{"formula": "ilmenite-type VCuO3", "sg": "R-3", "xc": "strained cells' stresses (r2SCAN+U)", "AMSET input longitudinal modulus [GPa]": 188}
{"formula": "InSbSe", "sg": "Pnma", "case": "temperature: 600, bands: hse06, carriers: holes, doping: 19", "xc": "strained cells' stresses (r2SCAN+rVV10)", "AMSET input longitudinal modulus [GPa]": 42}
{"formula": "LaIn3S6", "sg": "P21/m", "xc": "strained cells' stresses (r2SCAN+rVV10)", "AMSET input longitudinal modulus [GPa]": 112}
{"formula": "Cu2Ga2TeSe3", "sg": "C2", "xc": "strained cells' stresses (r2SCAN)", "AMSET input longitudinal modulus [GPa]": 106}
{"formula": "AlHg2CuTe4", "sg": "I-4", "case": "temperature: 300, bands: hse06, carriers: electrons, doping: 19", "xc": "strained cells' stresses (r2SCAN+rVV10)", "AMSET input longitudinal modulus [GPa]": 76}
{"formula": "ordered CuIn0.5Al0.5Se0.5S1.5", "sg": "P1", "xc": "strained cells' stresses (r2SCAN)", "AMSET input longitudinal modulus [GPa]": 113}
{"formula": "GeSe2", "sg": "Fdd2", "xc": "strained cells' stresses (r2SCAN+rVV10)", "AMSET input longitudinal modulus [GPa]": 38}
{"formula": "half-Heusler ZrCoSb", "sg": "F-43m", "xc": "strained cells' stresses (r2SCAN)", "AMSET input longitudinal modulus [GPa]": 261}
{"formula": "LaCN2Cl", "sg": "P2_1/m", "xc": "strained cells' stresses (r2SCAN)", "AMSET input longitudinal modulus [GPa]": 134}
{"formula": "Ga4CdAs4Se", "sg": "R3m", "xc": "strained cells' stresses (r2SCAN)", "AMSET input longitudinal modulus [GPa]": 118}
{"formula": "MgHg2Te3", "sg": "Cc", "xc": "strained cells' stresses (r2SCAN+rVV10)", "AMSET input longitudinal modulus [GPa]": 58}
{"formula": "ordered In0.75Al0.25P", "sg": "P-43m", "xc": "strained cells' stresses (r2SCAN)", "AMSET input longitudinal modulus [GPa]": 124}
{"formula": "chalcopyrite SnBeAs2", "case": "temperature: 900, bands: hse06, carriers: holes, doping: 19", "xc": "strained cells' stresses (r2SCAN+rVV10)", "AMSET input longitudinal modulus [GPa]": 132}
{"formula": "SrAg2GeS4", "sg": "I222", "xc": "strained cells' stresses (r2SCAN)", "AMSET input longitudinal modulus [GPa]": 73}
{"formula": "CuBSeS", "sg": "Cc", "xc": "strained cells' stresses (r2SCAN)", "AMSET input longitudinal modulus [GPa]": 190}
{"formula": "MgCu2GeTe4", "sg": "I-42m", "case": "temperature: 600, carriers: holes, doping: 19", "xc": "strained cells' stresses (r2SCAN+rVV10)", "AMSET input longitudinal modulus [GPa]": 81}
{"formula": "SnSrS3", "sg": "Pnma", "xc": "strained cells' stresses (r2SCAN+rVV10)", "AMSET input longitudinal modulus [GPa]": 104}
{"formula": "KZn4P3", "sg": "R-3m", "xc": "strained cells' stresses (r2SCAN+rVV10)", "AMSET input longitudinal modulus [GPa]": 108}
{"formula": "AgInSnS4", "sg": "Imma", "xc": "strained cells' stresses (r2SCAN)", "AMSET input longitudinal modulus [GPa]": 102}
{"formula": "Tl2SiSe3", "sg": "P-1", "xc": "strained cells' stresses (r2SCAN+rVV10)", "AMSET input longitudinal modulus [GPa]": 33}
{"formula": "Th2N2S", "sg": "P-3m1", "xc": "strained cells' stresses (r2SCAN+rVV10)", "AMSET input longitudinal modulus [GPa]": 223}
{"formula": "ordered GaSb0.5P0.5", "sg": "I-42d", "xc": "strained cells' stresses (r2SCAN+rVV10)", "AMSET input longitudinal modulus [GPa]": 131}
{"formula": "HgAg2GeS4", "sg": "Pc", "xc": "strained cells' stresses (r2SCAN)", "AMSET input longitudinal modulus [GPa]": 77}
{"formula": "ordered BeSn0.5Si0.5P2", "sg": "I-4", "xc": "strained cells' stresses (r2SCAN)", "AMSET input longitudinal modulus [GPa]": 172}
{"formula": "Zn2SbI", "sg": "I-42d", "xc": "strained cells' stresses (r2SCAN)", "AMSET input longitudinal modulus [GPa]": 51}
{"formula": "ordered MgSe0.8S0.2", "sg": "Immm", "xc": "strained cells' stresses (r2SCAN)", "AMSET input longitudinal modulus [GPa]": 133}
{"formula": "ordered Ba0.75Sr0.25MoO4", "sg": "P1", "xc": "strained cells' stresses (r2SCAN+U)", "AMSET input longitudinal modulus [GPa]": 102}
{"formula": "CdAg2SiSeS3", "sg": "Cm", "xc": "strained cells' stresses (r2SCAN)", "AMSET input longitudinal modulus [GPa]": 81}
{"formula": "CuBe2GaTe4", "sg": "I-42m", "xc": "strained cells' stresses (r2SCAN)", "AMSET input longitudinal modulus [GPa]": 103}
{"formula": "MoSc2O6", "sg": "P4_2/mnm", "xc": "strained cells' stresses (r2SCAN+U)", "AMSET input longitudinal modulus [GPa]": 317}
{"formula": "Mg2Te3O8", "sg": "C2/c", "xc": "strained cells' stresses (r2SCAN)", "AMSET input longitudinal modulus [GPa]": 97}
{"formula": "Ga2Te2Se", "sg": "Cc", "case": "temperature: 600, bands: hse06, carriers: electrons, doping: 19", "xc": "strained cells' stresses (r2SCAN+rVV10)", "AMSET input longitudinal modulus [GPa]": 57}